Simulation summary

DFT (PBEsol) gives a (10-11)-oriented surface of Sn4Ti7 (space group R-3m) (film 4.8 angstroms in thickness) a density of states within about 0.2 eV of the Fermi level of 1.029 states/eV per atom.
r2SCAN meta-GGA gives a (101)-oriented surface of Co5TaTi4 (space group P4/mmm) (film 11.4 angstroms in thickness) a density of states within about 0.2 eV of the Fermi level of 0.617 states/eV per atom, a spin polarisation near the Fermi level of 49.19 % and a largest spin moment on one atom of 1.520 μB.
DFT (PBEsol) predicts that AlGa2LaMg (space group I-4m2) has a density of states within about 0.2 eV of the Fermi level of 0.487 states/eV per atom, a shear modulus (Hill average) of 43.47 GPa, a Young's modulus (Hill average) of 107.9 GPa, an elastic constant C11 of 121.5 GPa, an elastic constant C12 of 42.65 GPa and an elastic constant C13 of 46.11 GPa.
r2SCAN meta-GGA predicts that Ga3Co4Ge (space group P4/mmm) (remark: doubtful) has a volume of 11.7 Å³ per atom.
HISS predicts that a (010)-cut slab of SnAg5 (film thickness ~9 Å, {110}-oriented with respect to the parent cubic axes, Au in place of the outermost Ag) has a calculated band gap of 0.00 eV.
vdW-DF-C09 predicts that BaPdP (space group P213) has a density of states within about 0.4 eV of the Fermi level of 0.431 states/eV per atom.
AM05 predicts that Ru-site Fe in TiSi2-type Al2Ru (1 of 16 replaced) (remark: doubtful: it includes the strain energy of another functional's geometry) has a substitution energy of 1.06 eV.
OFR2 predicts that a neutral missing Rb atom in KRbSb2S4 (space group C2) (32-atom simulation cell, with respect to the elemental phases) (remark: doubtful: it includes the strain energy of another functional's geometry) has a defect formation energy of 3.45 eV.
HSE06 hybrid DFT gives a neutral Nb-on-Rh antisite defect in Au2RhNb2 (space group Immm) (35 atoms/cell) a density of states within about 0.4 eV of the Fermi level of 0.605 states/eV per atom.
r2SCAN meta-GGA predicts that Zr2HfCo6Si6 (space group Fmmm) has a lattice constant a of 5.250 Å, a lattice constant b of 9.585 Å, a lattice constant c of 15.75 Å, a density of 7.401 g/cm³, a mean distance to the nearest neighbour of 2.352 Å and a mean distance from Zr to its 16 nearest neighbours of 2.954 Å.
PET-OMat-S (machine-learned potential) predicts that AlCo2Tb2 (space group Immm) has a volume of 18.6 Å³ per atom.
PET-MAD-S 1.6 (machine-learned potential) gives Zn5Pd (space group Cmmm) a volume of 14.0 Å³ per atom.
r2SCAN+rVV10 gives Pt6CoFe (space group Fm-3m) a density of states within about 0.4 eV of the Fermi level of 0.736 states/eV per atom, a spin polarisation near the Fermi level of -17.66 % and a largest spin moment on one atom of 3.510 μB.
DFT-LDA predicts that a 2D slab of CuTeSeCl (space group P21/c) (1L nanosheet) has a calculated band gap of 1.09 eV.
HSE12s predicts that the (11-20) surface of PbMn2O6 (space group P-31m) (4.9 Å film) (remark: not the ground state; doubtful: this k-mesh is coarse for a metal) has an ionization potential of 8.04 eV.
HSE12s predicts that Au4RhSc5 (space group P4/mmm) has a calculated band gap of 0.00 eV.